{"formula": "bare Ru(0001) vs. methylated amorphous SiO₂ standing in for SiOCH, σ(Si-CH₃) = 2.8 nm⁻², σ(OH) = 1.4 nm⁻²", "case": "initial uptake of dicarbonyl(cyclopentadienyl)(ethyl)ruthenium after the inhibitor bis(dimethylamino)dimethylsilane (100 Pa; a layer with a one-molecule gap in each cell wherever it stays, which leaves SiOCH with none), precursor at 10 Pa", "xc": "transition-state theory on optB88-vdW//r²SCAN+rVV10 (no better than guessing on published processes)", "remark": "r2SCAN+rVV10 missed its lab check on sticking probabilities; first steps on ideal surfaces, not a film's selectivity; one patch of a glass that a learned potential made; the slab may have a lower form; this approach missed its lab check on selectivity; uptake on Ru(0001) may be too high", "log10 uptake rate on Ru(0001) minus log10 uptake rate on SiOCH at 150 °C": 11.5, "log10 uptake rate on Ru(0001) minus log10 uptake rate on SiOCH at 250 °C": 9.4, "log10 uptake rate on Ru(0001) minus log10 uptake rate on SiOCH at 350 °C": 8.1}